Calculated properties

Compound	System	Functional	Remark	Result
a-Si3N4 with coverages of 4.3 nm⁻² for F and 4.3 nm⁻² for NH	etch step F2(g) → F (on a further H) + F (on a further N), with the surface's N-H parted, which frees HF (the first reaction of F2 near the Si-N back bond of (*N)SiF3; once the site has reacted with 2 HF), at a site with one Si that starts bonded to F at 1.57, F at 1.58, F at 1.58 and N at 1.67 Å, 1.16 nm² cell	rev-vdW-DF2//r²SCAN+rVV10	not checked against measurements; one patch of a glass that a learned potential made; one site of one small amorphous model; the surface is metastable, as it has a lower form	ΔE_ads prior to reaction (< 0 when bound) -0.09 eV
α-cristobalite SiO2(101) with a single-silanol density of 4.9 nm⁻²	reaction O-H* + Si2Cl6 → O-SiCl3* + SiHCl3 (first ligand exchange; SiCl3 = trichlorosilyl), slab area 1.63 nm² per cell	HSE06-D3(BJ)//r²SCAN+rVV10 with a ωB97M-V cluster correction	not checked against measurements	ΔE_ads of the pre-reaction complex (negative when bound) -0.68 eV; final-state energy with the by-product desorbed, referenced to the isolated reactants -1.56 eV; reaction energy ΔE_r before product desorption, referenced to the separated reactants -1.95 eV; energy change on desorption of the product molecule (adsorbed → gas) 0.39 eV
clean α-Al2O3(0001)	ligand transfer O* + CF4 → O-CF3* + F*, which hands F to a top Al atom (originally bonded to 3 O), 1.37 nm^2 surface supercell	RPBE//r²SCAN+rVV10	not checked against measurements	ΔE_ads before reaction (negative if bound) 0.12 eV; minimum ΔE_rxn over the sites sampled (separated reactants → product) -0.66 eV
Si(100)-(2×1), with one F on each dimer atom	etch step (*Si)2(*SiF)Si• + CF4(g) → (*Si)2(*SiF)SiF + CF3(g) (the dangling bond taking F from CF4), 1.18 nm² cell	HSE06-D3(BJ)//r²SCAN+rVV10	not checked against measurements	ΔE_ads before reaction (negative if bound) -0.16 eV; energy change of reaction, separated reactants to products after desorption -0.04 eV; ΔE from separated reactants to adsorbed products, prior to desorption -0.21 eV; energy of the desorbed gaseous product relative to its adsorbed state 0.16 eV
Si0.5Ge0.5(100)-(2×1), with one Cl on each dimer atom	etch step Cl2(g) → Cl (near the surface, with no covalent bond to it) + Cl (on a further Si), with none of the surface's bonds parted (the first reaction of Cl2 near the Si-Si back bond of (*Si)SiCl3; once the site has reacted with 2 Cl2), 1.22 nm² cell	HSE06-D3(BJ)//r²SCAN+rVV10	not checked against measurements; includes the strain of a crowded layer; one random arrangement of the alloy	ΔE_ads before reaction (negative if bound) -0.23 eV; reaction energy ΔE_r from the isolated reactants to the product 1.01 eV
H-covered 4H-SiC(0001) with bilayer steps	reaction SiHCl(g) + H* → SiH2Cl* (insertion in a surface bond) at a surface C atom at a step's edge, 2.62 nm² cell	ωB97M-V//r²SCAN+rVV10	not checked against measurements	adsorption energy of the reactant before it reacts (negative values mean binding) -0.56 eV; overall reaction energy, from the separated reactants to the product -1.84 eV
a-HfO2 surface, no adsorbates	etch step SOCl2(g) → Cl (on 1 Hf) + SOCl (on 1 Hf and 1 O) (SOCl2 breaking its S-Cl bond), 1.19 nm^2 surface supercell	rev-vdW-DF2//r²SCAN+rVV10	not checked against measurements; one patch of a glass that a learned potential made	ΔE_ads before reaction (negative if bound) -1.23 eV; reaction energy ΔE_r from the isolated reactants to the product -2.35 eV
clean AlN (10-10)	reaction GaCl3(g) → GaCl2* + Cl* (dissociative adsorption; GaCl2 goes to the N atom and Cl to the Al atom) at two bonded surface atoms (bare Al and bare N), periodic surface cell, 1.23 nm²	HSE06-D3(BJ)//r²SCAN+rVV10	not checked against measurements	adsorption energy of the reactant before it reacts (negative values mean binding) -4.26 eV; overall reaction energy, from the separated reactants to the product -4.39 eV
slab of Ge(110) whose top-layer atoms are each capped with one H	etch step (*Ge)(*GeH)2GeF + H2O(g) → (*Ge)(*GeH)GeF(OH) + *GeH2 (H2O breaking the Ge-Ge chain bond), supercell cross-section 1.36 nm²	HSE06-D3(BJ)//r²SCAN+rVV10 with a ωB97M-V cluster correction	not checked against measurements	ΔE_ads prior to reaction (< 0 when bound) -0.29 eV; energy of the product state with respect to the non-interacting reactants 0.76 eV
monolayer h-BN	reaction HfCl4 → HfCl3* + Cl* (dissociative adsorption), 1.35 nm² cell	RPBE//r²SCAN+rVV10	not checked against measurements	ΔE_ads of the pre-reaction complex (negative when bound) 0.26 eV; ΔE from reactants at infinite separation to product 3.34 eV
a-InGaZnO4 surface, no adsorbates	etch step CCl4(g) → CCl3 (on 1 Ga and 1 O) + Cl (on 2 Zn) (CCl4 breaking its C-Cl bond), 1.16 nm^2 surface supercell	r²SCAN+rVV10	not checked against measurements; one patch of a glass that a learned potential made	ΔE_ads before reaction (negative if bound) -1.04 eV; reaction energy ΔE_r from the isolated reactants to the product -3.05 eV
Ge(001)-(2×1):H	reaction PH3(g) + H* → PH2* + H2(g) (exchange with a surface group; the two bonds swap partners) at a surface Sn atom next to Ge, periodic surface cell, 2.56 nm²	ωB97M-V//r²SCAN+rVV10	not checked against measurements	adsorption energy of the reactant before it reacts (negative values mean binding) -0.23 eV; energy change on going from the separated reactants to the separated products -0.34 eV; energy of the adsorbed products relative to the separated reactants, before desorption -0.41 eV; energy needed to release the adsorbed product into the gas phase 0.07 eV
clean Cu(111)	reaction H2 → H* + H* (dissociative adsorption), periodic surface cell, 0.88 nm²	r²SCAN+rVV10	not checked against measurements	adsorption energy of the reactant before it reacts (negative values mean binding) -0.04 eV; overall reaction energy, from the separated reactants to the product -0.35 eV; best-site reaction energy, separated reactants to product (best of the sites found) -0.73 eV